Relaxed structures from a DFT study of Ag at the (20-21)[1-210] symmetric tilt grain boundary in hcp Ru

They can include metastable forms and reference structures, such as a clean host or a free molecule. Learned potentials proposed many of the starting structures, and made any amorphous part.

A slab (AgRu131), relaxed in r2SCAN with the first 18 atoms held:
132
Lattice="8.1123 0 0 -4.0562 8.8405 0 0 0 36.81" pbc="T T F"
Ru -2.703 6.355 17.641
Ru 0.001 6.355 17.641
Ru 2.705 6.355 17.641
Ru -1.351 4.115 17.792
Ru 1.353 4.115 17.792
Ru 4.057 4.115 17.792
Ru 1.353 1.653 18.969
Ru 4.057 1.653 18.969
Ru 6.761 1.653 18.969
Ru -1.351 8.226 18.97
Ru 1.353 8.226 18.97
Ru 4.057 8.226 18.97
Ru -1.351 4.113 20.148
Ru 1.353 4.113 20.148
Ru 4.057 4.113 20.148
Ru -2.703 6.352 20.296
Ru 0.001 6.352 20.296
Ru 2.705 6.352 20.296
Ru 0.001 0.597 6.503
Ru 2.705 0.597 6.503
Ru 5.409 0.597 6.503
Ru -2.706 7.225 6.695
Ru -0.002 7.225 6.695
Ru 2.702 7.225 6.695
Ru 0.002 4.715 7.569
Ru 2.706 4.715 7.569
Ru 5.41 4.715 7.569
Ru 1.355 2.494 7.722
Ru 4.059 2.494 7.722
Ru 6.763 2.494 7.722
Ru -2.704 8.826 8.641
Ru 0 8.826 8.641
Ru 2.704 8.826 8.641
Ru -1.354 6.586 8.839
Ru 1.351 6.586 8.839
Ru 4.055 6.586 8.839
Ru -1.352 4.136 9.764
Ru 1.353 4.136 9.764
Ru 4.057 4.136 9.764
Ru 0 1.867 9.947
Ru 2.704 1.867 9.947
Ru 5.408 1.867 9.947
Ru -1.351 8.228 10.925
Ru 1.353 8.228 10.925
Ru 4.057 8.228 10.925
Ru -2.704 5.962 11.106
Ru 0 5.962 11.106
Ru 2.704 5.962 11.106
Ru 0.001 3.49 12.049
Ru 2.705 3.49 12.049
Ru 5.41 3.49 12.049
Ru 1.351 1.236 12.229
Ru 4.055 1.236 12.228
Ru 6.759 1.236 12.229
Ru -2.703 7.614 13.177
Ru 0.001 7.614 13.177
Ru 2.705 7.614 13.177
Ru -1.354 5.353 13.357
Ru 1.35 5.353 13.357
Ru 4.054 5.353 13.357
Ru 1.353 2.867 14.298
Ru 4.057 2.867 14.298
Ru 6.761 2.867 14.298
Ru 0 0.617 14.487
Ru 2.704 0.617 14.487
Ru 5.408 0.617 14.487
Ru -1.352 6.998 15.449
Ru 1.352 6.998 15.449
Ru 4.056 6.998 15.449
Ru 0.001 4.715 15.583
Ru 2.705 4.715 15.584
Ru 5.409 4.715 15.584
Ru 0 2.251 16.598
Ru 2.705 2.251 16.598
Ru 5.408 2.251 16.598
Ru 1.351 0.007 16.763
Ru 4.055 0.007 16.763
Ru 6.759 0.008 16.762
Ru 1.351 0.005 21.17
Ru 4.055 0.005 21.169
Ru 6.759 0.005 21.17
Ru 5.409 2.25 21.344
Ru 0 2.25 21.343
Ru 2.704 2.25 21.344
Ru 0.001 4.717 22.356
Ru 2.705 4.72 22.359
Ru 5.408 4.72 22.36
Ru -1.352 6.997 22.489
Ru 1.353 6.997 22.489
Ru 4.057 6.996 22.49
Ru 0 0.611 23.449
Ru 2.705 0.612 23.453
Ru 5.407 0.612 23.453
Ru 1.356 2.864 23.625
Ru 4.057 2.864 23.625
Ru 6.758 2.864 23.625
Ru 4.055 5.341 24.59
Ru -1.352 5.354 24.585
Ru 1.35 5.353 24.585
Ru -2.704 7.604 24.765
Ru 0.001 7.605 24.77
Ru 2.706 7.604 24.765
Ru 1.351 1.227 25.692
Ru 4.056 1.234 25.694
Ru 6.76 1.226 25.692
Ru 0 3.499 25.88
Ru 2.693 3.504 25.9
Ru 5.42 3.504 25.9
Ru -2.696 5.973 26.872
Ru 0 5.965 26.882
Ru 2.696 5.973 26.872
Ru -1.353 8.242 27.036
Ru 1.353 8.242 27.036
Ru 4.057 8.245 27.04
Ru -0.001 1.855 27.948
Ru 2.697 1.847 27.965
Ru 5.414 1.847 27.965
Ru -1.341 4.083 28.143
Ru 1.342 4.083 28.142
Ru 4.057 4.078 28.163
Ru -1.369 6.615 29.082
Ru 1.37 6.616 29.084
Ru 4.058 6.617 29.079
Ru -2.699 8.836 29.235
Ru 0.002 8.811 29.231
Ru 2.703 8.835 29.234
Ru 1.301 2.489 30.11
Ru 4.055 2.451 30.108
Ru 6.806 2.487 30.11
Ru 2.77 4.674 30.292
Ru 5.342 4.675 30.295
Ag -0.001 4.857 30.725

A slab (AgRu132), relaxed in r2SCAN with the first 18 atoms held:
133
Lattice="8.1123 0 0 -4.0562 8.8405 0 0 0 36.81" pbc="T T F"
Ru -2.703 6.355 17.641
Ru 0.001 6.355 17.641
Ru 2.705 6.355 17.641
Ru -1.351 4.115 17.792
Ru 1.353 4.115 17.792
Ru 4.057 4.115 17.792
Ru 1.353 1.653 18.969
Ru 4.057 1.653 18.969
Ru 6.761 1.653 18.969
Ru -1.351 8.226 18.97
Ru 1.353 8.226 18.97
Ru 4.057 8.226 18.97
Ru -1.351 4.113 20.148
Ru 1.353 4.113 20.148
Ru 4.057 4.113 20.148
Ru -2.703 6.352 20.296
Ru 0.001 6.352 20.296
Ru 2.705 6.352 20.296
Ru 0.001 0.597 6.503
Ru 2.705 0.597 6.503
Ru 5.409 0.597 6.503
Ru -2.706 7.225 6.694
Ru -0.002 7.225 6.694
Ru 2.703 7.225 6.694
Ru 0.002 4.715 7.569
Ru 2.706 4.715 7.569
Ru 5.411 4.715 7.569
Ru 1.355 2.494 7.722
Ru 4.06 2.494 7.722
Ru 6.764 2.494 7.722
Ru -2.704 8.826 8.64
Ru 0 8.826 8.64
Ru 2.704 8.826 8.64
Ru -1.353 6.586 8.838
Ru 1.351 6.586 8.838
Ru 4.055 6.586 8.838
Ru -1.351 4.136 9.764
Ru 1.353 4.136 9.763
Ru 4.057 4.136 9.763
Ru 0 1.867 9.947
Ru 2.704 1.867 9.946
Ru 5.408 1.867 9.946
Ru -1.351 8.228 10.924
Ru 1.353 8.228 10.925
Ru 4.057 8.228 10.925
Ru -2.704 5.962 11.106
Ru 0 5.962 11.106
Ru 2.704 5.962 11.106
Ru 0.002 3.49 12.049
Ru 2.706 3.49 12.049
Ru 5.41 3.49 12.049
Ru 1.351 1.236 12.228
Ru 4.055 1.236 12.228
Ru 6.759 1.236 12.228
Ru -2.703 7.614 13.176
Ru 0.001 7.614 13.177
Ru 2.705 7.614 13.176
Ru -1.354 5.352 13.357
Ru 1.35 5.353 13.357
Ru 4.054 5.353 13.357
Ru 1.353 2.867 14.298
Ru 4.057 2.867 14.298
Ru 6.761 2.867 14.298
Ru 0 0.617 14.487
Ru 2.704 0.617 14.487
Ru 5.408 0.617 14.487
Ru -1.352 6.998 15.449
Ru 1.352 6.998 15.449
Ru 4.056 6.998 15.449
Ru 0.001 4.715 15.584
Ru 2.705 4.715 15.584
Ru 5.409 4.715 15.584
Ru 0 2.251 16.598
Ru 2.705 2.251 16.598
Ru 5.409 2.251 16.598
Ru 1.351 0.008 16.762
Ru 4.055 0.008 16.763
Ru 6.759 0.008 16.762
Ru 1.351 0.005 21.171
Ru 4.055 0.005 21.171
Ru 6.759 0.005 21.171
Ru 0 2.249 21.342
Ru 2.704 2.249 21.342
Ru 5.408 2.249 21.343
Ru 0.001 4.718 22.355
Ru 2.706 4.719 22.357
Ru 5.408 4.718 22.357
Ru -1.353 6.997 22.491
Ru 1.353 6.997 22.492
Ru 4.056 6.998 22.49
Ru -0.001 0.611 23.452
Ru 2.703 0.612 23.452
Ru 5.408 0.612 23.452
Ru 1.353 2.865 23.626
Ru 4.057 2.864 23.626
Ru 6.761 2.864 23.626
Ru 4.055 5.349 24.579
Ru -1.353 5.35 24.586
Ru 1.35 5.35 24.586
Ru -2.703 7.603 24.769
Ru 0.001 7.604 24.767
Ru 2.705 7.603 24.769
Ru 1.351 1.23 25.696
Ru 4.055 1.229 25.694
Ru 6.76 1.23 25.696
Ru 0 3.496 25.882
Ru 2.704 3.498 25.881
Ru 5.409 3.499 25.881
Ru -2.701 5.973 26.874
Ru 0 5.971 26.865
Ru 2.701 5.972 26.874
Ru -1.355 8.247 27.041
Ru 1.356 8.247 27.041
Ru 4.057 8.248 27.047
Ru -0.002 1.857 27.97
Ru 2.704 1.855 27.966
Ru 5.406 1.854 27.965
Ru -1.354 4.092 28.169
Ru 1.354 4.092 28.169
Ru 4.056 4.09 28.167
Ru -1.362 6.597 29.085
Ru 1.37 6.597 29.083
Ru 4.06 6.598 29.09
Ru 4.058 0.011 29.229
Ru -2.702 8.825 29.241
Ru 2.706 8.825 29.241
Ru 1.357 2.49 30.117
Ru 4.055 2.5 30.118
Ru 6.752 2.49 30.116
Ru 0 4.654 30.328
Ru 2.7 4.709 30.319
Ru 5.41 4.711 30.317
Ag 0.016 7.185 31.436

A slab (AgRu131), relaxed in r2SCAN with the first 18 atoms held:
132
Lattice="8.1123 0 0 -4.0562 8.8405 0 0 0 36.81" pbc="T T F"
Ru -2.703 6.355 17.641
Ru 0.001 6.355 17.641
Ru 2.705 6.355 17.641
Ru -1.351 4.115 17.792
Ru 1.353 4.115 17.792
Ru 4.057 4.115 17.792
Ru 1.353 1.653 18.969
Ru 4.057 1.653 18.969
Ru 6.761 1.653 18.969
Ru -1.351 8.226 18.97
Ru 1.353 8.226 18.97
Ru 4.057 8.226 18.97
Ru -1.351 4.113 20.148
Ru 1.353 4.113 20.148
Ru 4.057 4.113 20.148
Ru -2.703 6.352 20.296
Ru 0.001 6.352 20.296
Ru 2.705 6.352 20.296
Ag -0.002 7.02 6.261
Ru 0 0.617 6.507
Ru 2.679 0.618 6.527
Ru 5.434 0.616 6.527
Ru -2.759 7.228 6.704
Ru 2.757 7.228 6.703
Ru 0.002 4.652 7.579
Ru 2.694 4.734 7.57
Ru 5.421 4.731 7.569
Ru 1.359 2.483 7.714
Ru 4.058 2.492 7.722
Ru 6.757 2.483 7.713
Ru 4.056 0.001 8.61
Ru -2.694 8.829 8.654
Ru 2.694 8.83 8.655
Ru 4.054 6.585 8.848
Ru -1.355 6.586 8.856
Ru 1.353 6.588 8.857
Ru -1.354 4.122 9.761
Ru 1.354 4.122 9.762
Ru 4.056 4.131 9.77
Ru 2.713 1.864 9.942
Ru 5.399 1.864 9.943
Ru 0 1.86 9.956
Ru -1.348 8.234 10.929
Ru 1.348 8.234 10.93
Ru 4.057 8.23 10.934
Ru -2.69 5.972 11.089
Ru 0 5.965 11.098
Ru 2.69 5.971 11.089
Ru 2.707 3.499 12.046
Ru 5.408 3.498 12.046
Ru 0.001 3.492 12.054
Ru 1.353 1.239 12.227
Ru 4.055 1.236 12.232
Ru 6.757 1.24 12.227
Ru -2.703 7.613 13.171
Ru 0.001 7.612 13.181
Ru 2.704 7.614 13.171
Ru -1.356 5.352 13.359
Ru 1.352 5.353 13.359
Ru 4.054 5.354 13.357
Ru 1.353 2.867 14.3
Ru 4.057 2.869 14.3
Ru 6.761 2.868 14.3
Ru 0 0.616 14.488
Ru 2.704 0.618 14.487
Ru 5.407 0.618 14.488
Ru 4.056 6.997 15.449
Ru -1.352 7 15.45
Ru 1.351 7 15.45
Ru 0.001 4.717 15.582
Ru 2.703 4.716 15.581
Ru 5.41 4.716 15.581
Ru 0 2.251 16.597
Ru 2.705 2.252 16.598
Ru 5.408 2.252 16.599
Ru 1.351 0.008 16.762
Ru 4.055 0.008 16.763
Ru 6.76 0.008 16.762
Ru 1.351 0.005 21.171
Ru 4.055 0.005 21.171
Ru 6.759 0.005 21.171
Ru 0 2.25 21.342
Ru 2.704 2.249 21.343
Ru 5.408 2.249 21.343
Ru 0.001 4.718 22.356
Ru 2.705 4.718 22.356
Ru 5.409 4.718 22.356
Ru -1.352 6.998 22.492
Ru 1.352 6.998 22.492
Ru 4.056 6.998 22.492
Ru 0 0.612 23.451
Ru 2.704 0.612 23.451
Ru 5.408 0.612 23.451
Ru 1.353 2.865 23.625
Ru 4.057 2.865 23.625
Ru 6.762 2.865 23.625
Ru -1.353 5.351 24.587
Ru 1.351 5.351 24.587
Ru 4.055 5.351 24.586
Ru -2.703 7.606 24.767
Ru 0.001 7.606 24.767
Ru 2.706 7.606 24.767
Ru 1.352 1.231 25.695
Ru 4.056 1.231 25.695
Ru 6.76 1.231 25.695
Ru 0.001 3.496 25.88
Ru 2.705 3.496 25.88
Ru 5.409 3.496 25.88
Ru -2.704 5.973 26.866
Ru 0 5.973 26.866
Ru 2.705 5.973 26.866
Ru -1.351 8.245 27.045
Ru 1.353 8.245 27.045
Ru 4.057 8.245 27.045
Ru -0.001 1.857 27.967
Ru 2.703 1.857 27.967
Ru 5.407 1.857 27.967
Ru -1.352 4.097 28.168
Ru 1.352 4.097 28.168
Ru 4.056 4.097 28.168
Ru -1.348 6.605 29.09
Ru 1.356 6.604 29.09
Ru 4.06 6.604 29.09
Ru -2.701 8.826 29.238
Ru 0.003 8.826 29.238
Ru 2.707 8.826 29.238
Ru 1.351 2.491 30.113
Ru 4.055 2.491 30.113
Ru 6.759 2.491 30.113
Ru 0.001 4.705 30.305
Ru 2.705 4.705 30.305
Ru 5.409 4.705 30.305

A slab (AgRu132), relaxed in r2SCAN with the first 18 atoms held:
133
Lattice="8.1123 0 0 -4.0562 8.8405 0 0 0 36.81" pbc="T T F"
Ru -2.703 6.355 17.641
Ru 0.001 6.355 17.641
Ru 2.705 6.355 17.641
Ru -1.351 4.115 17.792
Ru 1.353 4.115 17.792
Ru 4.057 4.115 17.792
Ru 1.353 1.653 18.969
Ru 4.057 1.653 18.969
Ru 6.761 1.653 18.969
Ru -1.351 8.226 18.97
Ru 1.353 8.226 18.97
Ru 4.057 8.226 18.97
Ru -1.351 4.113 20.148
Ru 1.353 4.113 20.148
Ru 4.057 4.113 20.148
Ru -2.703 6.352 20.296
Ru 0.001 6.352 20.296
Ru 2.705 6.352 20.296
Ru 0.002 0.584 6.501
Ru 2.706 0.584 6.501
Ru 5.41 0.584 6.501
Ru -2.704 7.212 6.693
Ru 0 7.212 6.693
Ru 2.704 7.212 6.693
Ru 0.004 4.702 7.567
Ru 2.708 4.702 7.567
Ru 5.412 4.702 7.567
Ru 1.357 2.481 7.72
Ru 4.061 2.481 7.72
Ru 6.765 2.481 7.72
Ru -2.703 8.814 8.639
Ru 0.001 8.814 8.639
Ru 2.706 8.814 8.639
Ru -1.352 6.573 8.837
Ru 1.352 6.573 8.837
Ru 4.056 6.573 8.837
Ru -1.35 4.124 9.762
Ru 1.354 4.124 9.762
Ru 4.058 4.124 9.762
Ru 0.001 1.855 9.945
Ru 2.705 1.855 9.945
Ru 5.41 1.855 9.945
Ru -1.35 8.217 10.923
Ru 1.354 8.217 10.923
Ru 4.058 8.217 10.923
Ru -2.703 5.952 11.105
Ru 0.001 5.952 11.105
Ru 2.705 5.952 11.105
Ru 0.003 3.481 12.048
Ru 2.707 3.481 12.048
Ru 5.411 3.481 12.048
Ru 1.352 1.226 12.227
Ru 4.056 1.226 12.227
Ru 6.76 1.226 12.227
Ru -2.702 7.606 13.176
Ru 0.002 7.606 13.175
Ru 2.706 7.606 13.176
Ru -1.353 5.345 13.356
Ru 1.351 5.345 13.356
Ru 4.055 5.345 13.356
Ru 1.354 2.861 14.298
Ru 4.058 2.861 14.298
Ru 6.762 2.861 14.298
Ru 0.001 0.611 14.486
Ru 2.705 0.611 14.486
Ru 5.409 0.611 14.486
Ru -1.352 6.993 15.449
Ru 1.353 6.993 15.448
Ru 4.057 6.994 15.448
Ru 0.001 4.71 15.583
Ru 2.705 4.71 15.583
Ru 5.409 4.71 15.583
Ru 0.001 2.248 16.598
Ru 2.705 2.249 16.598
Ru 5.409 2.249 16.598
Ru 1.351 0.005 16.762
Ru 4.055 0.005 16.762
Ru 6.76 0.005 16.762
Ru 1.351 0.005 21.171
Ru 4.055 0.005 21.171
Ru 6.759 0.005 21.171
Ru 0 2.249 21.343
Ru 2.704 2.249 21.342
Ru 5.408 2.249 21.342
Ru 0.001 4.718 22.357
Ru 2.705 4.717 22.356
Ru 5.409 4.718 22.355
Ru -1.351 6.997 22.491
Ru 1.352 6.997 22.491
Ru 4.056 6.997 22.491
Ru -0.001 0.612 23.452
Ru 2.703 0.611 23.451
Ru 5.408 0.611 23.451
Ru 1.353 2.864 23.627
Ru 4.057 2.864 23.626
Ru 6.761 2.864 23.627
Ru -1.354 5.351 24.586
Ru 1.351 5.351 24.586
Ru 4.055 5.352 24.586
Ru -2.704 7.605 24.768
Ru 0.001 7.603 24.76
Ru 2.706 7.605 24.768
Ru 1.35 1.228 25.7
Ru 4.055 1.232 25.694
Ru 6.761 1.229 25.7
Ru 0 3.495 25.882
Ru 2.704 3.497 25.879
Ru 5.408 3.497 25.88
Ru -2.704 5.97 26.87
Ru 0 5.971 26.869
Ru 2.704 5.97 26.87
Ru -1.345 8.246 27.041
Ru 1.346 8.246 27.041
Ru 4.056 8.243 27.045
Ru -0.001 1.861 27.973
Ru 2.701 1.86 27.967
Ru 5.408 1.86 27.967
Ru -1.352 4.099 28.162
Ru 1.351 4.098 28.162
Ru 4.056 4.098 28.17
Ru -1.347 6.595 29.092
Ru 1.353 6.594 29.092
Ru 4.059 6.608 29.103
Ru -2.683 8.819 29.227
Ru 0.002 8.82 29.229
Ru 2.687 8.819 29.226
Ru 1.375 2.496 30.141
Ru 4.054 2.492 30.113
Ru 6.734 2.495 30.141
Ru 0 4.7 30.31
Ru 2.703 4.695 30.309
Ru 5.41 4.694 30.308
Ag 0 0.482 31.55
